Simulation summary

| Compound | Space group | System | Functional | γ_surf [J/m^2] |
|---|---|---|---|---|
| MnAl3N4 | P-43m | (110) surface | r2SCAN | 1.99 |